First-principles data

[transition-state theory on optB88-vdW//r2SCAN+rVV10 (no better than guessing on published processes)] amorphous MoO3 with 4.1 OH per nm² (a model of molybdenum's native oxide) versus amorphous Si3N4 with 4.3 NH2 and 4.3 NH per nm², initial uptake of bis(acetylacetonato)dioxomolybdenum with no inhibitor, under 10 Pa of precursor (remark: r2SCAN+rVV10 missed its lab check on sticking probabilities; first steps on ideal surfaces, not a film's selectivity; one patch of a glass that a learned potential made; the limits are for a further step that takes 1 s or no time; the slab has a lower form; this approach missed its lab check on selectivity; uptake on Si3N4 may be too low; uptake on oxidised Mo is rough): lower limit of log10 of the uptake rate on oxidised Mo over that on Si3N4 (250 °C) = -7.0, lower limit of log10 of the uptake rate on oxidised Mo over that on Si3N4 (350 °C) = -6.1, upper limit of log10 of the uptake rate on oxidised Mo over that on Si3N4 (250 °C) = 0.8, upper limit of log10 of the uptake rate on oxidised Mo over that on Si3N4 (350 °C) = 0.6